| Compound | Symmetry | Functional | Elastic constant (C11) [GPa] | Elastic constant (C12) [GPa] | Elastic constant (C13) [GPa] | Elastic constant (C33) [GPa] | Elastic constant (C44) [GPa] | Elastic constant (C15) [GPa] |
|---|---|---|---|---|---|---|---|---|
| CaF<sub>6</sub>GaIn | P312 | r2SCAN | 68.1 | 51.7 | 22.6 | 27.0 | 9.0 | 3.3 |